Relaxed structures from a DFT study of these cases:
- an N vacancy with added H near the interface of pseudomorphic Al0.25Ga0.75N on GaN(0001)
- an N vacancy near the interface of pseudomorphic Al0.25Ga0.75N on GaN(0001)

They can include metastable forms and reference structures, such as a clean host or a free molecule. Learned potentials proposed many of the starting structures, and made any amorphous part.

A periodic cell (Al20Ga140HN159, charge +1, net moment 1 μB), relaxed in HSE06:
320
Lattice="12.7344 0 0 0 11.0283 0 0 0 25.7721" pbc="T T T"
N 9.517 1.819 0.594
N 3.169 1.828 0.666
N 6.339 1.836 0.746
N 12.718 1.835 0.701
N 1.582 4.586 0.706
N 4.768 4.581 0.709
N 7.946 4.585 0.707
N 11.135 4.585 0.701
N 3.174 7.344 0.708
N 6.354 7.338 0.667
N 9.54 7.346 0.707
N 12.724 7.346 0.663
N 1.581 10.101 0.706
N 4.76 10.097 0.715
N 11.126 10.1 0.706
N 7.945 10.078 0.75
Ga 1.579 0.912 1.341
Ga 7.945 0.907 1.337
Ga 11.125 0.91 1.325
Ga 3.17 3.661 1.341
Ga 9.538 3.665 1.326
Ga 12.727 3.671 1.349
Ga 1.576 6.428 1.337
Ga 4.764 6.424 1.343
Ga 7.944 6.429 1.342
Ga 11.14 6.429 1.338
Ga 12.726 9.177 1.338
Ga 4.735 0.901 1.366
Ga 6.356 3.684 1.371
Ga 3.165 9.177 1.354
Ga 6.333 9.159 1.368
Ga 9.555 9.171 1.37
N 1.581 0.913 3.291
N 4.759 0.909 3.306
N 7.952 0.913 3.282
N 11.124 0.916 3.275
N 3.174 3.666 3.292
N 6.358 3.67 3.308
N 9.541 3.66 3.275
N 12.725 3.669 3.295
N 1.58 6.427 3.29
N 4.767 6.425 3.293
N 7.949 6.426 3.292
N 11.134 6.426 3.289
N 3.172 9.182 3.3
N 6.353 9.177 3.307
N 9.543 9.181 3.308
N 12.723 9.182 3.289
Ga 3.168 1.833 3.944
Ga 6.357 1.829 3.937
Ga 9.541 1.83 3.937
Ga 12.722 1.831 3.929
Ga 1.583 4.59 3.934
Ga 4.762 4.589 3.941
Ga 7.954 4.588 3.936
Ga 11.133 4.587 3.929
Ga 3.173 7.343 3.936
Ga 6.357 7.338 3.946
Ga 9.543 7.341 3.94
Ga 12.725 7.345 3.936
Ga 1.58 10.102 3.936
Ga 4.76 10.098 3.948
Ga 7.949 10.101 3.937
Ga 11.136 10.105 3.935
N 3.175 1.833 5.891
N 6.361 1.831 5.886
N 9.543 1.832 5.884
N 12.725 1.832 5.881
N 1.585 4.59 5.885
N 4.768 4.589 5.89
N 7.955 4.589 5.885
N 11.134 4.589 5.881
N 3.177 7.346 5.887
N 6.361 7.344 5.893
N 9.544 7.346 5.888
N 12.727 7.347 5.886
N 1.584 10.104 5.886
N 4.767 10.103 5.894
N 7.952 10.105 5.886
N 11.136 10.106 5.884
Ga 1.582 0.913 6.527
Ga 4.768 0.914 6.53
Ga 7.952 0.913 6.529
Ga 11.136 0.914 6.527
Ga 3.175 3.672 6.529
Ga 6.361 3.67 6.527
Ga 9.545 3.671 6.527
Ga 12.727 3.67 6.524
Ga 1.585 6.427 6.527
Ga 4.767 6.427 6.53
Ga 7.954 6.426 6.53
Ga 11.136 6.426 6.526
Ga 3.175 9.184 6.53
Ga 6.361 9.184 6.53
Ga 9.545 9.185 6.526
Ga 12.727 9.185 6.526
N 1.587 0.915 8.479
N 4.772 0.915 8.48
N 7.955 0.915 8.479
N 11.139 0.916 8.478
N 3.179 3.673 8.48
N 6.364 3.672 8.481
N 9.547 3.672 8.478
N 12.73 3.672 8.479
N 1.588 6.429 8.478
N 4.771 6.429 8.481
N 7.955 6.429 8.48
N 11.139 6.429 8.477
N 3.179 9.186 8.483
N 6.364 9.187 8.48
N 9.547 9.187 8.48
N 12.73 9.187 8.478
Ga 3.18 1.835 9.116
Ga 6.364 1.833 9.119
Ga 9.547 1.835 9.116
Ga 12.731 1.834 9.117
Ga 1.589 4.592 9.117
Ga 4.771 4.592 9.119
Ga 7.957 4.592 9.119
Ga 11.138 4.592 9.117
Ga 3.18 7.347 9.12
Ga 6.364 7.348 9.117
Ga 9.548 7.347 9.117
Ga 12.731 7.349 9.114
Ga 1.587 10.107 9.118
Ga 4.773 10.106 9.119
Ga 7.955 10.106 9.119
Ga 11.14 10.107 9.117
N 0 1.834 11.072
N 3.184 1.836 11.068
N 6.367 1.834 11.074
N 9.55 1.837 11.068
N 1.594 4.595 11.072
N 4.773 4.595 11.074
N 7.961 4.595 11.074
N 11.14 4.595 11.072
N 3.183 7.348 11.074
N 9.55 7.348 11.072
N 0 7.351 11.067
N 6.367 7.351 11.069
N 1.589 10.109 11.073
N 4.777 10.109 11.074
N 7.956 10.109 11.074
N 11.144 10.109 11.073
Ga 1.594 0.919 11.71
Ga 4.773 0.918 11.711
Ga 7.961 0.919 11.711
Ga 11.141 0.919 11.71
Ga 0 3.675 11.697
Ga 3.184 3.672 11.71
Ga 6.367 3.675 11.699
Ga 9.551 3.673 11.71
Ga 1.59 6.433 11.71
Ga 4.777 6.433 11.712
Ga 7.957 6.433 11.71
Ga 11.144 6.434 11.709
Ga 0 9.186 11.709
Ga 3.183 9.189 11.7
Ga 6.367 9.187 11.711
Ga 9.55 9.189 11.698
N 0.004 3.677 13.645
N 6.369 3.676 13.648
N 3.187 9.19 13.649
N 9.552 9.191 13.647
N 1.626 0.937 13.67
N 4.749 0.936 13.672
N 7.992 0.937 13.673
N 11.116 0.937 13.671
N 3.187 3.642 13.671
N 9.553 3.643 13.672
N 1.565 6.451 13.671
N 4.808 6.451 13.673
N 7.931 6.452 13.672
N 11.175 6.453 13.67
N 0.003 9.156 13.67
N 6.37 9.156 13.673
Ga 0.005 1.841 14.28
Al 3.188 1.839 14.271
Ga 6.37 1.841 14.284
Al 9.555 1.839 14.27
Ga 1.594 4.595 14.283
Ga 4.78 4.595 14.286
Ga 7.959 4.596 14.282
Ga 11.149 4.597 14.28
Al 0.004 7.353 14.27
Ga 3.187 7.354 14.285
Al 6.37 7.353 14.273
Ga 9.553 7.355 14.284
Ga 1.597 10.109 14.284
Ga 4.777 10.109 14.286
Ga 7.963 10.109 14.284
Ga 11.144 10.107 14.281
N 3.192 1.84 16.169
N 9.559 1.842 16.168
N 0.011 1.877 16.238
N 6.374 1.875 16.245
N 1.57 4.58 16.242
N 4.812 4.579 16.245
N 7.931 4.582 16.241
N 11.182 4.584 16.239
N 0.006 7.355 16.167
N 3.19 7.388 16.245
N 6.372 7.355 16.172
N 9.555 7.391 16.244
N 1.628 10.093 16.243
N 4.751 10.094 16.247
N 7.994 10.094 16.246
N 11.117 10.091 16.24
Ga 1.607 0.925 16.838
Ga 4.775 0.925 16.842
Ga 7.973 0.926 16.836
Ga 11.149 0.923 16.827
Al 0.008 3.68 16.833
Ga 3.19 3.67 16.842
Al 6.373 3.678 16.838
Ga 9.558 3.679 16.828
Ga 1.59 6.439 16.84
Ga 4.787 6.438 16.844
Ga 7.957 6.441 16.842
Ga 11.155 6.443 16.84
Ga 0.006 9.184 16.839
Al 3.189 9.191 16.838
Ga 6.372 9.184 16.844
Al 9.555 9.193 16.838
N 0.01 3.682 18.729
N 6.376 3.676 18.738
N 3.19 9.191 18.735
N 9.553 9.197 18.738
N 1.638 0.94 18.8
N 4.756 0.939 18.808
N 8.008 0.946 18.804
N 11.133 0.937 18.785
N 3.193 3.641 18.804
N 9.561 3.658 18.786
N 1.565 6.455 18.802
N 4.815 6.452 18.807
N 7.933 6.457 18.806
N 11.18 6.463 18.802
N 0.006 9.157 18.801
N 6.375 9.158 18.81
Al 9.583 1.856 19.349
Al 3.194 1.841 19.399
Ga 6.38 1.846 19.396
Ga 0.016 1.851 19.39
Ga 1.595 4.595 19.398
Ga 4.791 4.591 19.405
Ga 7.96 4.596 19.396
Ga 11.162 4.603 19.391
Al 0.008 7.358 19.398
Ga 3.189 7.36 19.401
Al 6.373 7.354 19.402
Ga 9.555 7.367 19.404
Ga 1.605 10.108 19.398
Ga 4.772 10.106 19.401
Ga 7.971 10.114 19.398
Ga 11.144 10.109 19.395
N 9.628 1.884 21.231
N 3.2 1.837 21.293
N 0.007 7.36 21.292
N 6.371 7.356 21.297
N 0.024 1.884 21.354
N 6.394 1.862 21.381
N 1.573 4.579 21.362
N 4.824 4.567 21.373
N 7.933 4.578 21.366
N 11.193 4.598 21.355
N 3.189 7.386 21.364
N 9.549 7.406 21.373
N 1.627 10.091 21.362
N 4.743 10.088 21.367
N 7.99 10.12 21.385
N 11.11 10.096 21.364
Ga 11.168 0.929 21.933
Ga 8.059 0.98 21.891
Ga 9.573 3.695 21.935
Ga 1.612 0.922 21.955
Ga 4.776 0.915 21.956
Al 0.012 3.684 21.956
Ga 3.191 3.665 21.962
Al 6.383 3.663 21.969
Ga 1.587 6.438 21.961
Ga 4.785 6.431 21.959
Ga 7.953 6.441 21.962
Ga 11.156 6.455 21.955
Ga 0.003 9.186 21.96
Al 3.181 9.184 21.964
Ga 6.362 9.185 21.958
Al 9.545 9.21 21.969
N 1.618 0.927 23.916
N 4.693 0.913 23.92
N 11.137 0.934 23.899
N 3.179 3.623 23.924
N 6.38 3.621 23.876
N 0 3.68 23.855
N 9.568 3.675 23.901
N 1.548 6.45 23.922
N 4.796 6.422 23.922
N 7.913 6.441 23.926
N 11.17 6.476 23.918
N 6.319 9.104 23.922
N 3.165 9.175 23.862
N 9.507 9.223 23.876
N 12.716 9.153 23.921
H 7.453 0.611 24.335
Al 3.148 1.83 24.54
Ga 0.024 1.85 24.524
Al 9.693 1.925 24.495
Ga 1.588 4.594 24.526
Ga 4.764 4.577 24.533
Ga 7.954 4.583 24.534
Ga 11.17 4.625 24.524
Ga 3.172 7.343 24.528
Al 6.34 7.309 24.542
Ga 9.54 7.348 24.531
Al 12.732 7.359 24.537
Ga 1.582 10.098 24.527
Ga 4.738 10.083 24.539
Ga 11.129 10.107 24.532
Ga 6.202 1.851 24.613
Ga 7.884 9.947 24.617

A periodic cell (Al20Ga140HN159), relaxed in HSE06:
320
Lattice="12.7344 0 0 0 11.0283 0 0 0 25.7721" pbc="T T T"
N 6.427 1.801 0.59
N 0.024 1.826 0.713
N 3.207 1.828 0.654
N 9.59 1.844 0.712
N 1.603 4.583 0.707
N 4.792 4.574 0.698
N 7.973 4.579 0.703
N 11.163 4.579 0.713
N 0.013 7.34 0.665
N 3.197 7.342 0.71
N 6.377 7.332 0.666
N 9.568 7.328 0.717
N 1.608 10.097 0.706
N 4.789 10.092 0.702
N 11.152 10.093 0.716
N 7.968 10.047 0.778
Ga 1.625 0.909 1.332
Ga 4.816 0.917 1.283
Ga 7.986 0.896 1.315
Ga 6.387 3.632 1.296
Ga 3.199 3.657 1.325
Ga 1.601 6.424 1.333
Ga 4.791 6.413 1.33
Ga 7.963 6.417 1.335
Ga 11.168 6.418 1.341
Ga 0.018 9.171 1.333
Ga 3.198 9.18 1.342
Ga 11.173 0.901 1.357
Ga 0.018 3.662 1.35
Ga 9.565 3.676 1.352
Ga 6.358 9.153 1.357
Ga 9.583 9.155 1.379
N 1.611 0.907 3.288
N 4.797 0.911 3.257
N 7.976 0.904 3.278
N 11.16 0.904 3.304
N 0.013 3.663 3.301
N 3.195 3.661 3.283
N 6.38 3.652 3.265
N 9.564 3.666 3.302
N 1.602 6.422 3.29
N 4.788 6.417 3.287
N 7.966 6.419 3.292
N 11.158 6.42 3.296
N 0.014 9.175 3.291
N 3.196 9.178 3.295
N 6.372 9.169 3.306
N 9.57 9.17 3.32
Ga 0.02 1.825 3.933
Ga 3.206 1.824 3.916
Ga 6.383 1.822 3.917
Ga 9.562 1.824 3.928
Ga 1.607 4.583 3.927
Ga 4.791 4.575 3.912
Ga 7.963 4.578 3.922
Ga 11.157 4.583 3.936
Ga 0.014 7.34 3.934
Ga 3.197 7.339 3.925
Ga 6.375 7.334 3.937
Ga 9.562 7.329 3.938
Ga 1.605 10.097 3.927
Ga 4.785 10.105 3.921
Ga 7.968 10.095 3.925
Ga 11.161 10.094 3.941
N 0.011 1.828 5.887
N 3.196 1.827 5.875
N 6.377 1.827 5.875
N 9.559 1.827 5.884
N 1.602 4.585 5.883
N 4.786 4.582 5.873
N 7.964 4.583 5.88
N 11.152 4.585 5.889
N 0.008 7.342 5.888
N 3.192 7.342 5.882
N 6.374 7.34 5.889
N 9.558 7.338 5.891
N 1.6 10.099 5.883
N 4.783 10.103 5.879
N 7.967 10.099 5.882
N 11.153 10.098 5.893
Ga 1.603 0.909 6.518
Ga 4.785 0.91 6.518
Ga 7.966 0.908 6.518
Ga 11.152 0.91 6.522
Ga 0.01 3.666 6.523
Ga 3.194 3.665 6.514
Ga 6.374 3.664 6.518
Ga 9.557 3.666 6.519
Ga 1.601 6.423 6.52
Ga 4.782 6.419 6.518
Ga 7.965 6.42 6.523
Ga 11.151 6.423 6.525
Ga 0.01 9.18 6.525
Ga 3.192 9.181 6.518
Ga 6.373 9.181 6.517
Ga 9.557 9.179 6.522
N 1.596 0.912 8.474
N 4.779 0.913 8.473
N 7.962 0.912 8.474
N 11.146 0.912 8.477
N 0.004 3.669 8.479
N 3.187 3.669 8.471
N 6.37 3.668 8.476
N 9.553 3.669 8.475
N 1.595 6.426 8.476
N 4.778 6.425 8.473
N 7.962 6.425 8.477
N 11.146 6.426 8.479
N 0.004 9.183 8.479
N 3.187 9.183 8.476
N 6.37 9.184 8.473
N 9.553 9.183 8.479
Ga 0.004 1.83 9.113
Ga 3.187 1.832 9.109
Ga 6.37 1.83 9.112
Ga 9.553 1.831 9.11
Ga 1.597 4.589 9.112
Ga 4.777 4.588 9.111
Ga 7.963 4.588 9.113
Ga 11.144 4.589 9.114
Ga 0.004 7.345 9.113
Ga 3.187 7.344 9.112
Ga 6.369 7.345 9.108
Ga 9.553 7.344 9.115
Ga 1.595 10.104 9.113
Ga 4.78 10.104 9.111
Ga 7.96 10.103 9.112
Ga 11.146 10.103 9.114
N 3.182 1.835 11.063
N 6.366 1.832 11.069
N 9.549 1.835 11.064
N 12.732 1.832 11.07
N 1.592 4.593 11.069
N 4.771 4.593 11.068
N 7.96 4.593 11.07
N 11.138 4.593 11.07
N 3.182 7.346 11.068
N 6.366 7.349 11.062
N 9.549 7.346 11.071
N 12.732 7.349 11.067
N 1.587 10.107 11.07
N 4.776 10.107 11.068
N 7.955 10.107 11.069
N 11.143 10.107 11.07
Ga 1.591 0.917 11.708
Ga 4.771 0.917 11.707
Ga 7.959 0.917 11.708
Ga 11.138 0.917 11.709
Ga 3.181 3.671 11.706
Ga 6.365 3.673 11.696
Ga 9.549 3.67 11.708
Ga 12.732 3.673 11.697
Ga 1.588 6.431 11.708
Ga 4.776 6.432 11.706
Ga 7.955 6.432 11.709
Ga 11.142 6.431 11.71
Ga 3.181 9.187 11.695
Ga 6.365 9.185 11.707
Ga 9.549 9.187 11.698
Ga 12.731 9.185 11.71
N 6.361 3.678 13.644
N 12.726 3.676 13.645
N 3.176 9.191 13.643
N 9.544 9.191 13.646
N 1.612 0.936 13.668
N 4.738 0.936 13.667
N 7.982 0.937 13.668
N 11.104 0.936 13.67
N 3.176 3.642 13.665
N 9.544 3.641 13.668
N 1.554 6.451 13.668
N 4.8 6.453 13.666
N 7.923 6.452 13.669
N 11.165 6.45 13.671
N 6.362 9.156 13.666
N 12.726 9.156 13.671
Al 3.174 1.839 14.267
Ga 6.36 1.841 14.283
Al 9.543 1.838 14.273
Ga 12.724 1.84 14.287
Ga 1.581 4.595 14.284
Ga 4.769 4.597 14.28
Ga 7.953 4.596 14.284
Ga 11.136 4.594 14.288
Ga 3.176 7.355 14.284
Al 6.361 7.355 14.272
Ga 9.544 7.356 14.29
Al 12.726 7.353 14.273
Ga 1.586 10.108 14.285
Ga 4.768 10.107 14.283
Ga 7.954 10.109 14.287
Ga 11.133 10.109 14.291
N 3.167 1.842 16.159
N 9.538 1.841 16.167
N 6.354 1.878 16.238
N 12.717 1.875 16.245
N 1.547 4.581 16.239
N 4.792 4.586 16.234
N 7.922 4.583 16.239
N 11.159 4.58 16.245
N 3.172 7.391 16.24
N 6.359 7.36 16.168
N 9.541 7.394 16.248
N 12.723 7.355 16.168
N 1.61 10.094 16.24
N 4.736 10.091 16.238
N 7.979 10.097 16.242
N 11.099 10.096 16.25
Ga 1.583 0.926 16.842
Ga 4.75 0.924 16.832
Ga 7.953 0.927 16.846
Ga 3.171 3.673 16.837
Al 6.355 3.687 16.828
Al 12.721 3.679 16.842
Ga 1.574 6.441 16.844
Ga 4.773 6.446 16.843
Ga 7.941 6.442 16.847
Ga 11.138 6.44 16.849
Al 3.173 9.194 16.839
Ga 12.722 9.185 16.848
Ga 11.117 0.928 16.857
Ga 9.538 3.667 16.853
Ga 6.361 9.189 16.853
Al 9.536 9.198 16.854
N 6.351 3.7 18.713
N 12.717 3.681 18.734
N 3.17 9.196 18.731
N 1.601 0.941 18.797
N 4.712 0.938 18.781
N 7.965 0.95 18.799
N 11.081 0.945 18.819
N 3.168 3.647 18.793
N 9.534 3.634 18.814
N 1.547 6.457 18.801
N 4.798 6.469 18.799
N 7.914 6.46 18.804
N 11.161 6.454 18.807
N 6.364 9.168 18.814
N 9.528 9.204 18.751
N 12.719 9.157 18.805
Al 3.161 1.845 19.391
Al 9.512 1.835 19.437
Ga 6.331 1.865 19.367
Ga 12.713 1.85 19.406
Ga 1.57 4.596 19.403
Ga 4.765 4.606 19.393
Ga 7.938 4.598 19.403
Ga 11.131 4.591 19.412
Ga 3.171 7.368 19.404
Al 6.359 7.366 19.411
Ga 9.537 7.367 19.408
Al 12.722 7.355 19.406
Ga 1.586 10.11 19.405
Ga 4.757 10.112 19.402
Ga 7.951 10.137 19.444
Ga 11.122 10.11 19.414
N 3.145 1.85 21.277
N 9.49 1.821 21.344
N 6.274 1.933 21.287
N 4.778 4.609 21.348
N 6.365 7.371 21.305
N 12.724 7.352 21.297
N 12.71 1.877 21.362
N 1.541 4.582 21.361
N 7.917 4.584 21.362
N 11.155 4.57 21.373
N 3.171 7.4 21.361
N 9.541 7.395 21.364
N 1.615 10.093 21.364
N 4.738 10.094 21.361
N 7.981 10.148 21.422
N 11.103 10.091 21.373
Ga 4.729 0.935 21.937
Al 6.334 3.709 21.937
Ga 1.58 0.927 21.962
Ga 11.111 0.924 21.965
Ga 3.169 3.676 21.955
Ga 9.53 3.655 21.977
Al 12.722 3.675 21.967
Ga 1.578 6.44 21.965
Ga 7.946 6.441 21.969
Ga 11.141 6.435 21.964
Ga 4.772 6.457 21.965
Al 3.179 9.197 21.967
Ga 6.373 9.206 21.978
Al 9.541 9.198 21.974
Ga 12.729 9.181 21.97
Ga 7.815 1.017 22.097
N 6.348 3.714 23.828
N 1.647 0.93 23.919
N 4.718 0.933 23.892
N 11.178 0.923 23.921
N 3.183 3.638 23.914
N 9.551 3.585 23.943
N 0.012 3.664 23.863
N 1.568 6.449 23.924
N 7.936 6.434 23.93
N 11.199 6.415 23.924
N 4.814 6.466 23.923
N 0.018 9.137 23.928
N 9.609 9.105 23.861
N 3.204 9.188 23.861
N 6.414 9.167 23.946
Ga 6.441 1.806 24.312
Ga 0.05 1.836 24.529
Al 3.197 1.84 24.525
Ga 1.596 4.591 24.524
Ga 4.776 4.595 24.517
Ga 7.947 4.565 24.522
Ga 11.164 4.569 24.534
Al 0.013 7.339 24.537
Al 6.378 7.338 24.54
Ga 9.581 7.293 24.535
Ga 3.191 7.359 24.528
Ga 1.614 10.1 24.523
Ga 4.79 10.118 24.521
Ga 11.158 10.089 24.533
H 8.834 0.37 24.584
Al 9.699 1.825 24.618
Ga 8.059 9.938 24.631
